crystal & space group & case & method & remark & ¹⁷O CQ [MHz] & asymmetry of the EFG tensor \\
\hline
alpha-alumina & R-3c & vacancy-gallium pair (VAl–GaAl), charge -1, spin 1, about C1 symmetry, nucleus: O with 4 Al at 1.86 to 2.01 Å, 2.5 Å from the atom with the most spin & HSE06 & the sign means little, as η is near 1 & -0.97 & 0.97 \\